Computed values

LAK on r²SCAN geometries predicts that an In atom (bonded to 5 O; 3.18 Å from the defect) at interstitial H (charge -1; as a hydroxyl; nearest metals In at 2.5 Å, In at 2.7 Å, In at 2.8 Å, Ga at 2.8 Å and Ga at 2.9 Å) in amorphous phase of In-Ga-Zn-O with 10:1:1 cation stoichiometry (remark: such values missed their lab check, which had only other elements; a learned potential made the glass; it may ionize in a larger cell; metals trap two of the electrons, and in HSE06 such forms are almost never as stable as charge +1) has a ¹¹⁵In quadrupole coupling C_Q (eQV_zz/h) of -216 MHz.

LAK on r²SCAN geometries gives an In atom (bonded to 5 O; 3.86 Å from the defect) at an O vacancy (charge 0; the missing O was bonded to 4 In; nearest metals In at 1.8 Å, In at 2.1 Å, In at 2.3 Å, In at 2.7 Å and Ga at 3.7 Å) in a-In-Ga-O (cation ratio In:Ga = 2:1) (remark: such values missed their lab check, which had only other elements; a learned potential made the glass) a ¹¹⁵In quadrupole coupling C_Q (eQV_zz/h) of 348 MHz.

r2SCAN gives an In atom (bonded to 6 O at 2.08 to 2.45 Å) in a-In-Ga-O (cation ratio In:Ga = 1:2) (defect-free, melt-quenched sample 5) (remark: such values missed their lab check, which had only other elements; a learned potential made the glass) a ¹¹⁵In quadrupole coupling C_Q (eQV_zz/h) of -261 MHz and a quadrupole asymmetry parameter η of 0.26.

r2SCAN gives an In atom (bonded to 5 O at 2.08 to 2.15 Å) in amorphous phase of In-Ga-Zn-O with 5:1:6 cation stoichiometry (defect-free, melt-quenched sample 5) (remark: such values missed their lab check, which had only other elements; a learned potential made the glass) a ¹¹⁵In quadrupole coupling C_Q (eQV_zz/h) of 245 MHz and a quadrupole asymmetry parameter η of 0.40.

LAK on r²SCAN geometries predicts that an In atom (bonded to 6 O; 3.99 Å from the defect) at an O vacancy holding one H (charge -1; as H on metal; the missing O was bonded to 1 In and 2 Ga; nearest metals Ga at 1.6 Å, In at 1.7 Å, Ga at 2.1 Å, In at 3.5 Å and In at 3.6 Å) in amorphous phase of In-Ga-Zn-O with 4:1:1 cation stoichiometry (remark: such values missed their lab check, which had only other elements; a learned potential made the glass; it may ionize in a larger cell; metals trap two of the electrons, and in HSE06 such forms are almost never as stable as charge +1; the sign means little, as η is near 1) has a ¹¹⁵In quadrupole coupling C_Q (eQV_zz/h) of -204 MHz.

HSE06 on r²SCAN geometries predicts that an In atom (bonded to 5 O at 2.10 to 2.19 Å) in a-In-Zn-O (cation ratio In:Zn = 1:3) (defect-free, melt-quenched sample 6) (remark: such values missed their lab check, which had only other elements; a learned potential made the glass) has a ¹¹⁵In quadrupole coupling C_Q (eQV_zz/h) of 156 MHz.

HSE06 on r²SCAN geometries gives an In atom (with a share of the trapped electrons; neighbours O at 2.12, 2.14, 2.16, 2.18 and 2.20 Å; nearest metal Ga at 3.04 Å; 2.37 Å from the defect) at an O vacancy (charge 0; the missing O was bonded to 3 In and 1 Ga; nearest metals In at 1.7 Å, In at 2.0 Å, In at 2.4 Å, Ga at 2.4 Å and Ga at 3.4 Å) in a-In-Ga-O (cation ratio In:Ga = 1:1) (remark: such values missed their lab check, which had only other elements; a learned potential made the glass) a ¹¹⁵In quadrupole coupling C_Q (eQV_zz/h) of 278 MHz and a quadrupole asymmetry parameter η of 0.20.

LAK on r²SCAN geometries predicts that an In atom (bonded to 6 O; 2.98 Å from the defect) at interstitial H (charge +1; as a hydroxyl; nearest metals Zn at 2.3 Å, Zn at 2.4 Å, Ga at 2.4 Å, Ga at 2.5 Å and In at 3.0 Å) in amorphous phase of In-Ga-Zn-O with 2:3:1 cation stoichiometry (remark: such values missed their lab check, which had only other elements; a learned potential made the glass) has a ¹¹⁵In quadrupole coupling C_Q (eQV_zz/h) of 218 MHz.